DFT results

CoCd3S4 [Amm2, No. 38]; PET-OMat-S (machine-learned potential); formation energy from the elements: -0.47 eV per atom